Computed values

At the HSE06 hybrid DFT level, Zr4PdZn (P4/mmm) shows a mean atomic volume of 20.2 Å³/atom.
At the MACE-MPA-0 (machine-learned potential) level, MoCuAl (Imma) (remark: without LO-TO splitting) shows a highest optical phonon frequency at Γ of 429 cm⁻¹.